Calculated properties

We ran r²SCAN on Sr4GaAl in P4/mmm and found that its reflectance (λ = 450 nm) is 42 %, its reflectance (λ = 550 nm) is 56 %, its reflectance (λ = 633 nm) is 64 % and its reflectance (λ = 650 nm) is 65 %. We ran r2SCAN+U+rVV10 shifted to the HSE06 gap on Ni(NO3)2·6H2O in P-1, #2 and found that its principal refractive index at 589 nm (axis nearly normal to the ab plane) is 1.46, its RI at 589 nm (vibration direction 7° from a) is 1.64 and its principal refractive index at 589 nm (6° from b) is 1.67. We ran r2SCAN+rVV10 on La8SiSe4S3 in R-3m, #166 and found that its mean Bader effective charge Q_B of La is 1.56 e, its mean Bader effective charge Q_B of Si is -1.97 e, its mean Bader effective charge Q_B of Se is -1.45 e and its mean Bader effective charge Q_B of S is -1.58 e. When C12HNF10 in C2, #5 is calculated with r2SCAN+rVV10, the CBM effective mass is 0.64 m_e. When Gd3Os in Pnma, #62 is calculated with r²SCAN, the mean Gd Bader volume is 24.3 Å3 and the mean Os Bader volume is 36.4 Å3. We ran r²SCAN on La2Au3Sn6 in Cmcm and found that its mean Bader effective charge Q_B of La is 1.52 e, its mean Bader effective charge Q_B of Au is -0.96 e and its mean Bader effective charge Q_B of Sn is -0.03 e. When Zr4VRu5 in P4/mmm is calculated with r²SCAN, the modulus of rigidity is 86.1 GPa, the tensile modulus is 226 GPa, the ν is 0.31, the density ρ is 9.24 g/cm3, the bulk modulus (K) is 199 GPa and the A^U is 0.34. We ran r²SCAN on Sc2AlSn2 in Immm, #71 and found that its electronic density of states at the Fermi level N(E_F) is 0.49 per eV per atom.